Computed values

| Formula | Symmetry | Case | Functional | Remark | Result |
|---|---|---|---|---|---|
| Bi2 Cs2 Cu1 K3 | R3m | - | r²SCAN | - | CBM effective mass 0.17 m_0 |
| I2 La2 Pb1 | P-3m1 | neutral lead monovacancy (VPb), supercell size: 35 atoms, reference: pure elements | SevenNet-l3i5+D3(BJ) (machine-learned potential) | - | E_form 2.19 eV |
| In1 Nb15 | Pm-3m | neutral antisite indium on the niobium sublattice (InNb) (site 3 of 4), 32-atom simulation cell | r²SCAN | - | electronic density of states near the Fermi level (within about 0.4 eV) 1.032 states/eV per atom |
| C7 Hf8 N1 Zr2 | P1 | near configuration | HSE | - | electronic density of states near the Fermi level (within about 0.4 eV) 0.246 states/eV per atom |
| In2AlN2P | Imm2 | (010) surface, 5.0 Å film | mBEEF | - | workfunction 4.18 eV |
| In2Pd4SnSbBi2 | Cm | - | optB88-vdW | - | electronic density of states near the Fermi level (within about 0.4 eV) 0.422 states/eV per atom; ΔE_mix vs. C2/m InPd2SnBi and C2/m InPd2SbBi 0.499 meV atom⁻¹ |
| Al2 Au4 La1 Zn1 | R-3m | neutral aluminum monovacancy (VAl), 32-atom simulation cell | r²SCAN | - | electronic density of states near the Fermi level (within about 0.4 eV) 0.370 states/eV per atom |
| BaNiCu2 | R-3m | (11-20) surface, 4.2 Å film | HSE | - | electronic density of states near the Fermi level (within about 0.2 eV) 0.472 states/eV per atom |
| hexagonal Pd2Ge | P-62m | - | HSE | - | heat of formation -0.73 eV atom⁻¹ |
| Bi3 S2 Sb3 Te7 | P1 | two-dimensional structure, 1L | PET-OMat-S+D3(BJ) (machine-learned potential) | doubtful | heat of formation -0.12 eV atom⁻¹ |
| O3 Sb1 Tl1 | R-3 | neutral thallium monovacancy (VTl), supercell size: 30 atoms, reference: pure elements | HSE | doubtful: it includes the strain energy of another functional's geometry | E_form 3.19 eV |
| Ir3 W1 | Pm-3m | neutral iridium monovacancy (VIr), 32-atom cell, W-rich growth conditions | GGA-PBEsol | - | E_form 2.26 eV |
| Ca3HfZr2N6 | C2/m | - | vdW-DF3-opt2 | - | hole effective mass (harmonic mean over directions) 0.398 m_0 |
| Cs2SrSn2Se4 | C2/m | (010) surface, 8.5 Å film | HISS | doubtful: the cells may differ in a second way, such as a distortion that only some of them made, so their differences needn't come from the stated change | CBM depth below vacuum 2.55 eV |
| Cd1 S12 Ta5 | P3 | dopants on mutually distant sites | HSE06+D3(BJ) | - | electronic density of states near the Fermi level (within about 0.4 eV) 0.266 states/eV per atom |
| Al1 As3 Ga1 In1 | C2 | neutral antisite gallium on the arsenic sublattice (GaAs) (next to 2 Al, 1 Ga and 1 In), 36-atom simulation cell | r²SCAN | - | mean radial displacement of the defect's first coordination shell (positive outward) 0.012 Å; greatest distance moved by any host atom 0.084 Å |
| Ga1 Ni6 Ta1 | P4/mmm | - | HSE12s | doubtful: the average over energy may be far from the value at the Fermi level itself, and can even change the other way | electronic density of states near the Fermi level (within about 0.4 eV) 0.167 states/eV per atom |
| scandium monotelluride | P6_3/mmc | - | HSE | - | electronic density of states near the Fermi level (within about 0.4 eV) 0.482 states/eV per atom |
| Hf3 S2 Se8 Sn2 | P-3m1 | gallium replacing tin (GaSn), 1 of 6 replaced | r2SCAN+D3(BJ) | doubtful: the moment doesn't fit the electron count, so bands are partly filled on this k-mesh | calculated widest gap in the density of states around EF 0.363 eV; calculated energy of the lowest unoccupied state relative to the highest occupied state 0.000 eV |
| Hf2 Ni1 P1 | P2_1/m | (010) facet, t_film = 5.3 Å | GGA-PBEsol | - | workfunction 3.71 eV |
| Ga4 Ge1 Si1 Te2 | I-4 | - | LDA | doubtful: it includes the strain energy of another functional's geometry | heat of formation -0.13 eV atom⁻¹ |
| Fr4 P2 Zn1 | R-3m | neutral antisite phosphorus on the zinc sublattice (PZn), supercell size: 28 atoms, reference: pure elements | r²SCAN | - | E_form 1.49 eV |
| C7 Hf4 Nb2 Ti1 | Imm2 | - | GGA-PBEsol | - | electronic density of states near the Fermi level (within about 0.4 eV) 0.253 states/eV per atom |
| manganese fluorotitanate | Fm-3m | - | HSE | - | calculated VBM–CBM gap 3.98 eV |
| Ga1 Nb6 Pt1 | I4/mmm | - | GGA-PBEsol | - | lowest Γ-point phonon frequency excluding acoustic modes (imaginary reported as negative) 62.04 1/cm |
| lithium hexachlorohafnate | R-3 | two-dimensional structure, 1L | rVV10 | - | CBM depth below vacuum 4.04 eV |
| C14 Be2W | - | - | HSE | - | electronic density of states near the Fermi level (within about 0.4 eV) 0.181 states/eV per atom |
| Al5 Mo1 Nb1 Ti1 | P4/mmm | - | r²SCAN | - | electronic density of states near the Fermi level (within about 0.4 eV) 0.556 states/eV per atom |
| Cs2TcBr6 | Fm-3m | (110) surface, 11.1 Å film | r2SCAN+SOC | doubtful: it includes the strain energy of another functional's geometry | surface energy γ 0.12 J/m2 |
| Hf3ZrS7Te | P3m1 | Se substituting for S (site 4 of 7), 1 in 28 | HSE06+D3(BJ) | - | electronic density of states near the Fermi level (within about 0.4 eV) 0.125 states/eV per atom |
| Ge6S3SeTe2 | Pm | neutral Ge vacancy (site 5 of 6), 24-atom cell, from the pure elements | SevenNet-l3i5 (machine-learned potential) | doubtful: it relaxed to a cell whose proportions differ from the given one's by over 8% | E_form -0.01 eV |
| Fe5Ni | C2/m | (010) surface, 10.9 Å film | GGA-PBEsol | not the ground state | magnetic moment per atom 1.71 μ_B/atom |